When the (100) surface of Fe₂Ni₅ (space group C2/c, No. 15) (10.9 Å film) is calculated with r²SCAN, the surface energy is 2.55 J/m2.
When the (112̄0) surface of Y₂SiSe (space group R3̄m, No. 166) (10.1 Å film) is calculated with HSE, the density of states within about 0.2 eV of the Fermi level is 0.408 states/eV per atom.
When the (001) surface of CsYbI₃ (space group Pnma, No. 62) (8.3 Å film) is calculated with GGA-PBEsol, the electron affinity is 2.20 eV.
When a neutral Li interstitial in Ge11Si (space group P31m) (72-atom cell) is calculated with MS0, the calculated widest gap near the Fermi level is 0.279 eV and the calculated gap between filled and empty levels is 0.000 eV.
When NaTiAlTaO₆ (space group R3, No. 146) is calculated with r²SCAN, the hole mass (harmonic mean over directions) is 3.331 m_e and the largest spin moment on one atom is 0.557 μB.
We ran GGA-PBEsol on the (110) surface of TaRu₂Fe (space group Fm3̄m, No. 225) (8.6 Å film) and found that its surface energy is 2.78 J/m2.
When a neutral missing O atom (v_O) in CaSeO₄ (space group I4₁/a, No. 88) (24-atom cell, from the pure elements) is calculated with r²SCAN, the formation energy is 1.29 eV.
We ran N12 on Ge substituting for Sb (site 1 of 4) in Al7P2AsSb4 (space group R3m) (1 in 16) (remark: doubtful: it includes the strain energy of another functional's geometry) and found that its substitution energy is 0.55 eV.
We ran r²SCAN on a neutral missing Ba atom (v_Ba) in Ba₂Ti₅O₉ (space group P4/mmm, No. 123) (32-atom cell, from the pure elements) and found that its formation energy is 4.69 eV.
We ran HSE on a neutral missing Ga atom (v_Ga) (site 3 of 5) in InGa₅Al₂P₈ (space group Pm, No. 6) (32-atom cell) and found that its calculated widest gap near the Fermi level is 1.671 eV and its calculated gap between filled and empty levels is 0.000 eV.
We ran HSE on the (100) surface of YGe₃ (space group Cmcm, No. 63) (6.0 Å film) and found that its density of states within about 0.2 eV of the Fermi level is 0.442 states/eV per atom.
When a Zr dopant on a La site (Zr_La) in LaNi₂O₄ (space group C2/c, No. 15) (1 in 4) is calculated with GGA-PBEsol (remark: doubtful: it relaxed to a cell whose proportions differ from the given one's by over 8%), the density of states within about 0.4 eV of the Fermi level is 0.571 states/eV per atom, the spin polarisation near the Fermi level is -37.86 %, the net spin moment of the cell is 2.987 μB and the largest spin moment on one atom is 0.347 μB.
We ran HSE on Ba₈Ag₂AsP (space group C2/m, No. 12) and found that its calculated band gap is 0.00 eV.
We ran WC on Si₇C (space group I4̄2m, No. 121) and found that its calculated widest gap near the Fermi level is 0.298 eV and its calculated gap between filled and empty levels is 0.298 eV.
We ran vdW-DF3-opt1 on the (0001) surface of YPt₂Pd₃ (space group R3̄m, No. 166) (14.0 Å film) and found that its work function is 4.46 eV.
When AgCo₄MnTe₇Se (space group R3m, No. 160) is calculated with GGA-PBEsol, the volume is 21.7 Å³/atom.
We ran GGA-PBEsol on a (001) film of CaTiF6 (about 8 Å thick, with Br for the outermost F) and found that its electron affinity is 4.80 eV.
We ran HSE on a Hf dopant on a Ti site (Hf_Ti) in ZrTi₂N (space group Cmmm, No. 65) (1 in 18) and found that its substitution energy is 0.34 eV.
When FrNbF₆ (space group R3̄, No. 148) is calculated with r²SCAN, the shear modulus (Hill average) is 5.79 GPa, the Young's modulus (Hill average) is 15.38 GPa, the elastic constant C11 is 32.28 GPa, the elastic constant C12 is 10.58 GPa and the elastic constant C13 is 3.81 GPa.
When Na4Zn2TiSnS2Se6 (space group Cm) is calculated with r²SCAN, the mean electron effective mass is 0.30 m_e.
We ran GGA-PBEsol on Sr5Bi2O2 (space group P4/mmm) and found that its mean electron effective mass is 0.16 m_e.
When Zn₂Al₃MnS₈ (space group R3̄m, No. 166) is calculated with r²SCAN, the net magnetic moment is 0.29 μB/atom.
When the (112̄0) surface of CoCu₂Al₃ (space group P3m1, No. 156) (6.8 Å film) is calculated with vdW-DF-cx (remark: doubtful), the spin polarisation near the Fermi level is -18.71 %.
We ran r²SCAN on an Al dopant on a Ni site (Al_Ni) (site 1 of 3) in parkerite-type Ni₃Bi₂Se₂ (1 in 12) and found that its density of states within about 0.4 eV of the Fermi level is 0.372 states/eV per atom.